We ran PBEsol on Cu7Ti (Fm-3m, #225) and found that its DOS near EF (about ±0.2 eV) is 0.721 states/eV per atom, its spin polarization near the Fermi level is 51.02 % and its largest local spin magnetic moment μ_spin is 0.473 μB.
We ran r²SCANh on ordered Ga0.875Al0.125P (R3m, #160) and found that its calculated minimum vertical band gap is 2.626 eV.